Within LDA, Pb substituting for Cu in stannite Cu2HgSiTe4 (I-42m) (1 in 10) is found to have a substitutional energy of 1.34 eV.
Within PET-MAD-S 1.6 (machine-learned potential), Cd3Zn2SeTe4 (Imm2) (remark: without LO-TO splitting) is found to have a highest phonon wavenumber at q = 0 (without LO–TO splitting) of 196 cm-1.
The (11$\bar{2}$0) surface plane of titanium aluminum carbide Ti$_2$AlC (R3m) (film thickness 6.1 Å) was studied in LDA (remark: doubtful: it includes the strain energy of another functional's geometry), where its surface formation energy equals 2.67 J m⁻².
PtNi2Ge4 (R-3m) was studied in r2SCAN, where its electronic DOS in a window of about ±0.2 eV centered on the Fermi energy equals 0.315 states/eV per atom.
A (010) film of Ag3MnF7 (about 11 Å thick (on the ordered crystal's own axes)) was studied in HSE06, where its highest spin magnetic moment among all atomic sites equals 2.698 μ_B.
Within HSE06, the (010) surface of Sr3In2As4 (C2/m) (8.7 Å film) is found to have a valence band maximum below the vacuum level of 4.01 eV.
Within SOGGA11, Pb replacing In in Ti-Co-In compound Ti$_6$CoIn$_2$ (P$\bar{6}$2m) (1-in-6 replacement) is found to have a substitutional energy of -0.32 eV.
Within PET-OMAD-S (machine-learned potential), Ti4InN2S (Amm2) is found to have a V/N of 12.9 Å3/atom.
the Sc-Pd-Au-Ag compound ScPdAuAg (I$\bar{4}$m2) was studied in PBEsol, where its calculated band gap E$_g$ equals 0.00 eV.
Within PBEsol, the (010) surface of Ni2Zr3Ge4 (C2/m) (6.0 Å film) is found to have a work function Φ of 4.38 eV.
Within evGW0@PBEsol, the cesium lithium bromide Cs$_3$Li$_2$Br$_5$ (Cm) is found to have a calculated largest spacing between adjacent energy levels near the Fermi level of 6.630 eV and a calculated ε(lowest unoccupied) − ε(highest occupied) of 6.630 eV.
Within HSE06, a neutral S vacancy (next to 4 Sc) in scandium copper sulfide Sc$_5$CuS$_8$ (F$\bar{4}$3m) (cell size N$_{atoms}$ = 28) is found to have a calculated largest spacing between adjacent energy levels near the Fermi level of 1.259 eV, a calculated ε(lowest unoccupied) − ε(highest occupied) of 0.793 eV, a M$_{tot}$ per cell of 0.000 μ_B and a highest spin magnetic moment among all atomic sites of 0.000 μ_B.